DFT results

Formula, Space group, System, Method, Result
SnAgMg6, "P-6m2, No. 187", -, r²SCAN, electrons outside the atoms per formula unit 0.10
AuPt3Ba2Sb4, "P-4m2, No. 115", 197Au Mössbauer spectroscopy, r2SCAN+rVV10, quadrupole splitting (Au) -0.74 mm/s; field gradient Vzz (Au) -6.96 ×10²¹ V/m²; field gradient's asymmetry (Au) 0.00
Hg2CuBSe4, "I-4, No. 82", holes in the valence band, HSE06 + spin-orbit coupling, Seebeck coefficient at 900 K (doping 1e+18 per cm³) 75 μV/K; Seebeck coefficient at 900 K (doping 1e+19 per cm³) 482 μV/K; Seebeck coefficient at 900 K (doping 1e+20 per cm³) 308 μV/K; Seebeck coefficient at 900 K (doping 1e+21 per cm³) 154 μV/K
scheelite lanthanum orthoniobate, -, "O self-interstitial (O_i), at the defect's most favorable μ limit", r2SCAN with HSE06 band edges, formation energy with Fermi level at valence band top (charge +2) 0.49 eV
Fe3KCl8, "C2/m, No. 12", -, HSE06, sizes of the largest moments within atomic spheres (Fe) 4.05 μB; sizes of the largest moments within atomic spheres (Cl) 0.19 μB
LaIr3Ga2, P6/mmm, -, r²SCAN, quadrupole coupling size (Ir) 316 MHz; highest NQR line (Ir) 177 MHz
PtRhNi, "Cm, No. 8", -, r2SCAN + spin-orbit coupling, magnetic anisotropy constant 2.88 MJ/m³; magnetic anisotropy energy 0.36 meV per magnetic atom; magnetic anisotropy field 12 T
Ba4NS, C2/m, -, r2SCAN+rVV10, quadrupole coupling size (S) 1.82 MHz; highest NQR line (S) 1.01 MHz